Simulation summary

Within MACE-MPA-0 (machine-learned potential), SrCaPt4Sb4 [P4mm] (+1.5% biaxial strain in the (001) plane) is found to have an average volume per atom of 24 Å³ per atom.
GeSeTe [Immm] (at 3 GPa) was studied in rVV10, where its average volume per atom equals 29 Å³ per atom.
IrAsTe [Pca2$_{1}$] was studied in DFT-HSE06, where its average volume per atom equals 20 Å³ per atom.
Au$_{2}$InBi [Pmmm] was studied in DFT-HSE06, where its average volume per atom equals 25 Å³ per atom.
ordered Cd$_{0.5}$Hg$_{0.25}$Zn$_{0.25}$S [Cm] was studied in Stillinger-Weber (force field), where its average volume per atom equals 24 Å³ per atom.
Within DFT-PBEsol, Ga$_{3}$BN$_{3}$P [Cm] (at 6 GPa) is found to have an average volume per atom of 11 Å³ per atom.
CoPdZrSi$_{2}$ [F222] was studied in PET-OMat-S (machine-learned potential), where its average volume per atom equals 15 Å³ per atom.
PbTa$_{5}$C$_{3}$Ge$_{3}$ [P3m1] was studied in PET-MAD-S 1.6 (machine-learned potential), where its average volume per atom equals 18 Å³ per atom.
Within DFT-r2SCAN, ScPtCuIn [F-43m] is found to have an average volume per atom of 17 Å³ per atom.
ScNb$_{2}$In$_{3}$ [Cmmm] was studied in DFT-PBEsol, where its average volume per atom equals 20 Å³ per atom.
Within DFT-PBEsol, ordered Al$_{0.2}$Sc$_{0.8}$N [R-3m] is found to have an average volume per atom of 11 Å³ per atom.
Within MACE-MPA-0 (machine-learned potential), BaPbSn$_{2}$O$_{6}$ [P4/mmm] is found to have an average volume per atom of 14 Å³ per atom.